harmonic transition-state theory on optB88-vdW//rev-vdW-DF2 run on reaction PtF6* → PtF5* + F* on Si-terminated PtSi(011) (axes b < a < c) precovered with 5.1 F per nm², A = 1.58 nm² (remark: the same calculation in rev-vdW-DF2 missed its lab check on clean surfaces' barriers; the surface itself rearranges; an adsorbed state may be short-lived; the barrier may be too high, as the path starts above the reactants' lowest state; the layer rearranges into a higher form than its reference, and a lower one may exist; a lower path, on which other bonds change too, may exist; may be too fast, as any rise to the separated fragments isn't counted; further bonds break past the saddle) finished: log10 of the forward rate constant in s⁻¹ at 200 °C = 9.2, log10 of the forward rate constant in s⁻¹ at 300 °C = 9.9, log10 of the forward rate constant in s⁻¹ at 400 °C = 10.4
RPBE on r2SCAN geometries run on Ti5Si3 in P63/mcm, In on Ti's site, the lowest of the inequivalent sites (remark: not checked against measurements) finished: dissolution energy of In with elemental bulk In and Ti as reference states = 1.93 eV
DFT-r2SCAN run on Si diffusion in bulk hcp Ru (remark: this method missed its lab check) finished: Q_d, including any defect formation = 4.32 eV
r2SCAN on r2SCAN+rVV10 geometries run on clean (001)-oriented C54 TiSi2 surface, C atom (bonded to 3 H and C; one of 3 alike) of intact adsorbed SiH3(NiPr2), surface concentration Γ = 0.64 nm⁻² (remark: the thin slab distorts; the surface is metastable, as it has a lower form; a bond of the surface opens) finished: Bader charge on C in the ground state = -0.05 e, CLS_max − CLS_min for C 1s over like atoms (initial state) = 0.32 eV
DD-r2SCAN run on InGaZnO4 in P2/m, W on In's site next to a vacancy of Ga, with its cations ordered, on the In site with 6 O neighbours at a mean 2.19 Å, net spin 0 μB at charge 0 and 1 μB at charge -1, in a metastable form at charge 0 (remark: the same atoms are lower as another defect; such values missed their lab check) finished: Franck-Condon photoionization energy for electron release from charge -1 = 1.96 eV, E_em^vert (h⁺ capture, initial q = -1) = 2.12 eV
DFT-PBEsol run on H/Si(100)-(2×1) at 1 ML coverage (one H on each dimerized Si), band of the bend of CH bonded to two C (mixed with the C-C stretch of CH bonded to two C; the 3rd highest in wavenumber of 7 such; 2 modes per cell) at the reacting site after the step Si-H* + CoCp2 → Si-C5H5* + CoH(C5H5), simulation cell of 1.2 nm² (remark: not checked against measurements; the product may have lower forms; rough, from few k-points) finished: in-plane infrared intensity I_x + I_y per cell = 26 km/mol
DFT-r2SCAN run on amorphous In-Ga oxide (In:Ga = 1:5), Ga atom (bonded to 4 O; 3.61 Å from the defect) at an O vacancy holding two H (charge +2; as one H on metal and a hydroxyl; the missing O was bonded to 1 In and 2 Ga; nearest metals Ga at 1.8 Å, Ga at 1.9 Å, In at 2.5 Å, Ga at 3.2 Å and Ga at 3.6 Å) (remark: such values missed their lab check; a learned potential made the glass) finished: ⁷¹Ga NMR quadrupolar coupling parameter C_Q = 24.9 MHz, quadrupolar asymmetry parameter η_Q = 0.36
r2SCAN+rVV10 run on shorted capacitor of tetragonal (P4mm) BaTiO3 (001) between Ru(0001) electrodes, 11 cation planes thick, ending in TiO2, hcp Ru strained to fit the film, abrupt single-domain model, at the interface that the polarization points away from (remark: not checked against measurements) finished: areal density of Ba(film)–Ru(electrode) contacts = 3.2 per nm², shortest contact distance between film Ba and electrode Ru atoms = 4.27 Å, mean separation of film Ba and electrode Ru atoms in contact across the interface = 4.29 Å
DFT-HSE06 run on monoclinic HfO2, N–Ta complex (N_i–Ta_Hf), charge -3, spin 1/2, about C1 symmetry, nucleus: O with 1 Ta at 2.00 Å and 2 Hf at 2.03 Å, 2.0 Å from the atom with the most spin finished: principal component of A(¹⁷O) with the smallest absolute value = 3.16 MHz, principal component of A(¹⁷O) with the second-largest magnitude = 3.53 MHz, principal component of A(¹⁷O) with the largest absolute value = -7.76 MHz, core spin-polarisation contribution to A_iso(¹⁷O) = 1.47 MHz
RPBE//rev-vdW-DF2 run on reaction MoO2I2(g) + 7/3 BH3(g) → Mo(s) + 1/3 BI3(g) + 2 BH2OH(g) + HI(g) (remark: this method missed its lab check, putting depositions too far uphill) finished: ΔE_elec of reaction = -2.27 eV, ΔG at 200 °C with each gas at 1 bar = -2.02 eV, ΔG at 300 °C with each gas at 1 bar = -2.01 eV, ΔG at 400 °C with each gas at 1 bar = -2.00 eV
r2SCAN+rVV10 run on Zn adatom on bare GaN(10-10), unreacted with the surface (remark: this method missed its lab check) finished: adsorption energy relative to the isolated gas-phase atom (positive = exothermic) = 1.20 eV
PBEsol on HSE06 geometries run on 4H-SiC in P63mc, B on Si's site next to interstitial F, 4H polytype, charge -1, spin 1/2, on the quasi-cubic site of Si, about C1 symmetry, nucleus: F with 1 B at 1.39 Å, part of the defect, 1.9 Å from the atom with the most spin (remark: this charge is never the stable one) finished: spin density integrated over the atom's Voronoi cell = 0.079 electrons
DFT-HSE06 run on rutile SnO2 in P42/mnm, Sb on Sn's site next to Zn on Sn's site, in its lowest form at each charge (remark: not checked against measurements) finished: relaxation volume in charge state +1 with the Fermi level at the valence band maximum = -0.2 Å3, Ω_rel for q = +1 with E_F at the conduction-band minimum = 8.6 Å3
DFT-r2SCAN run on Ti substituting for Ru at the Σ5 (210)[001] symmetric tilt grain boundary in CsCl-type RuAl, substituting for Ru 0.5 Å from the boundary plane, one solute atom per 1.19 nm² (remark: not checked against measurements) finished: segregation energy relative to a substitutional site in bulk RuAl (negative = favorable segregation) = -0.63 eV
LAK on r2SCAN geometries run on indium gallium oxide (amorphous, 1 In per 1 Ga), In atom (bonded to 5 O; 3.86 Å from the defect) at interstitial H (charge -1; as H on metal; nearest metals Ga at 1.7 Å, In at 1.8 Å, Ga at 2.7 Å, In at 3.1 Å and Ga at 3.3 Å) (remark: such values missed their lab check, which had only other elements; a learned potential made the glass; usually not the lowest form at this charge; includes a lasting rearrangement of the glass) finished: QCC C_Q for In-115 = 323 MHz
r2SCAN+rVV10 run on isolated boron adatom on an unsupported 2H-MoSe2 monolayer (remark: the same atoms are lower as another defect; such values missed their lab check) finished: trap level E_t − E_v (−1/0) = 1.59 eV, trap depth E_c − E_t (−1/0) = -0.02 eV, Fermi-level position of the 0/-1 charge-state transition, with the vacuum level as zero = -3.99 eV
DFT-HSE06 run on Al7BN8 in Cm, Au replacing Al (Au_Al), ordered alloy, Wyckoff position 4b, coordinated by 4 N at an average distance of 1.90 Å (remark: a charge may not be stable) finished: zero-phonon line (ZPL) for electron capture at q = -1 = 2.67 eV, Franck–Condon relaxation energy on electron trapping by the -1 charge state = 0.78 eV, average phonon energy ⟨ħω⟩ for electron trapping at a defect of charge -1 = 76 meV, lower-bound estimate of the Huang–Rhys parameter S for electron trapping in charge state -1 = 10.2, classical electron capture barrier for charge state -1 = 1.15 eV, luminescence band maximum for radiative capture of an electron by the defect with charge -1 = 1.89 eV
r2SCAN on r2SCAN+rVV10 geometries run on amorphous Ga2O3, one Ar atom, at one cell's bottleneck, in a ring of 5 Ga and 5 O atoms, centred 1.69 Å from the nearest atom of the undisturbed glass, closest contact Ar to O 2.38 Å (remark: not checked against measurements; a learned potential made the glass; bonds of the glass change) finished: percolation barrier for permeation through the glass, measured from the free gas = 4.33 eV, diffusion activation energy E_D (maximum along the most favourable pathway through the glass, measured from the most stable site) = 3.17 eV
DFT-r2SCAN run on Au in Fm-3m, free-standing (111) slab, 1.19 nm thick,, 5 atomic planes, ordered array of 6.8 O adatoms per nm² on the upper surface, at 300 K, current flow in the [1-21] direction (remark: not checked against measurements; partly reconstructed from the ideal cut; the adsorbed layer is unstable against desorbing as molecules) finished: Sharvin conductance per unit width with E_F shifted by -0.2 eV = 9.97 G₀/nm, Sharvin conductance per unit width with E_F shifted by -0.1 eV = 9.97 G₀/nm, Sharvin conductance per unit width with E_F shifted by +0.1 eV = 9.39 G₀/nm, Sharvin conductance per unit width with E_F shifted by +0.2 eV = 9.05 G₀/nm
optB88-vdW on rev-vdW-DF2 geometries run on bare Al(111) surface, ordered monolayer of the thiol C18H38S (R-SH → RS* + ½ H2, R = octadecyl), areal density 4.15 nm⁻², 2-molecule supercell (remark: this kind of calculation missed its lab check; such changes were mostly too negative; noisy by about 0.05 eV; a thicker slab binds a little more weakly) finished: WF shift vs. uncoated substrate = -0.90 eV
DFT (LDA) run on HfO2 (polar orthorhombic Pca2₁) doped with La on 12.5% of the cation sublattice and charge-balanced by vacancies on 3.12% of O sites, film constrained in plane to the (001) net of the polar phase, biaxially strained by -2%, own lowest-energy orientation, alloy modeled by one Hf28La4O62 SQS (remark: not checked against measurements) finished: shortest pseudocubic lattice parameter = 4.948 Å, intermediate pseudocubic lattice constant = 5.107 Å, maximum pseudocubic lattice parameter = 5.258 Å
DFT-PBEsol run on amorphous Al2O3 with 7.2 OH per nm², band of the O-H stretch of hydrogen-bonded OH bonded to three Al (one mode per cell) at the reacting site before the step O-H* + HfCl4 → O-HfCl3* + HCl, 1.1 nm² cell (remark: not checked against measurements; one small patch, and a learned potential made the glass; other bonds also changed, which the equation doesn't show; rough, from few k-points) finished: in-plane infrared intensity I_x + I_y per cell = 4300 km/mol
DFT-r2SCAN run on C interstitial defect in the vicinity of the nitrided SiO2/4H-SiC{0001} polar-face interface, 0.6 Å into the amorphous SiO2 from interface 2, the C face, (000-1), of 4H-SiC against nitrided SiO2, bonded to 1 C + 1 O at charge +2, bonded to 1 C + 1 O + 1 Si at charge -2, Fermi level at the VBM of 4H-SiC, against graphite (remark: one site in one model; not checked against measurements) finished: formation energy for a defect charge of +2 = 2.34 eV
DFT-HSE06 run on cubic Y2O3, Zr replacing Y (Zr_Y), charge 0, spin 1/2, on the Y site with 6 O at a mean 2.28 Å, about C3 symmetry, nucleus: Zr with 6 O at 2.17 to 2.25 Å, part of the defect and with the most spin (remark: not checked against measurements) finished: quadrupolar coupling constant of ⁹¹Zr = -28.7 MHz, electric field gradient asymmetry parameter = 0.00
PBEsol ΔSCF on r2SCAN+rVV10 geometries run on clean Cu(111) surface, O atom (bonded to C and Sn, and to 2 Cu of the surface) of intact adsorbed Sn(OMe)4, surface concentration Γ = 1.14 nm⁻² (remark: its lab check passed, but had no case like this; partly dissociated, with a bond stretched by over 18%) finished: O 1s BE (vs. E_F, one-point calibration to experiment) = 530.75 eV
PBEsol on HSE06 geometries run on ordered Hf0.5Zr0.5O2 in Pc, Sr–Mg complex (Sr_Hf–Mg_Hf), polar orthorhombic phase, Hf and Zr in alternate (001) planes, charge -1, spin 1/2, about C1 symmetry, nucleus: O with 1 Hf at 2.09 Å, 2 Zr at 2.10 to 2.20 Å and 1 Mg at 2.31 Å, 2.85 Å from the atom with the most spin (remark: this charge is never the stable one) finished: ¹⁷O isotropic hyperfine coupling constant = -6.24 MHz, uniaxial hyperfine constant b of the oxygen-17 nucleus (A∥ = a + 2b) = -4.00 MHz, ¹⁷O quadrupolar coupling constant C_Q = -1.22 MHz, spin density integrated over the atom's Voronoi cell = 0.024 electrons
r2SCAN+rVV10 on rescaled r2SCAN geometries run on TiAlN2 in I4_1/amd, one S atom captured by the Al monovacancy, S coordinated to 2 N, one Ti atom shifted from its own site onto the Al sublattice (remark: not checked against measurements; the small cell strains the interstitial, raising its energy; the lone vacancy reconstructs, with one Ti atom moved from its own site to a site of Al) finished: binding energy E_b between the vacancy and the S interstitial (zero-point vibrations omitted, positive if binding is favourable) = 1.21 eV, zero-point-corrected vacancy binding energy E_bind of interstitial S (ZPE from r2SCAN, positive when binding is favorable) = 1.22 eV
DD-PBE0 on HSE06 geometries run on cubic GaAs, Be–As complex (Be_Ga–As_Ga), charge 0, spin 1/2, about Cs symmetry, nucleus: As with 3 Ga at 2.46 to 2.47 Å and 1 As at 2.58 Å, with the most spin finished: ⁷⁵As nuclear quadrupole coupling constant = 109 MHz, spin density integrated over the atom's Voronoi cell = 0.185 electrons
r2SCAN+rVV10//rev-vdW-DF2 run on decomposition of MoO2Br2* to MoO2Br* + Br* over silicon-terminated tetragonal MoSi2(112) with preadsorbed chlorine (8.1 atoms/nm²), A = 1.24 nm² (remark: the same calculation in rev-vdW-DF2 missed its lab check on clean surfaces' barriers; the layer has a lower arrangement that the search missed; the barrier may be far too high, as the path may not begin at the reactant's lowest pose; the saddle has no imaginary mode on a rigid slab; the surface itself rearranges; the layer rearranges into a higher form than its reference, and a lower one may exist; may include a further rebuilding of the surface; it binds differently on the clean surface) finished: TS energy shift, covered minus clean surface, gas-referenced = 4.07 eV
DD-PBE0 on HSE06 geometries run on β-Si3N4, Rh interstitial (Rh_i), charge +1, spin 1, about S6 symmetry, nucleus: Si with 4 N at 1.71 to 1.76 Å, 2.81 Å from the atom with the most spin, mean of 6 alike (remark: the isotropic part lacks core polarization) finished: ²⁹Si isotropic hyperfine coupling constant = 0.67 MHz, axial spin-dipolar term b of the ²⁹Si A-tensor (A∥ = a_iso + 2b) = -0.56 MHz
DFT-r2SCAN run on ZnS in F-43m, substitutional O on the S site at the Zn-core 30° Shockley partial, Burgers vector 1/6⟨112⟩, line along ⟨110⟩, glide plane (111), core structure: glide set, unreconstructed, one defect per 15.2 Å of line finished: shortest interatomic distance from O in the bulk crystal (charge state 0) = 2.05 Å, Lowdin charge of O, bulk defect in charge state 0 = -1.24 e, V_rel in bulk (charge state 0) = -19.0 Å3
binary-encounter-Bethe (BEB) theory on G0W0 levels//ωB97X-D3(BJ) run on gaseous Al(NEt2)3, name: tris(diethylamido)aluminium (remark: not checked against measurements) finished: electron energy at which the ionization cross section peaks = 72 eV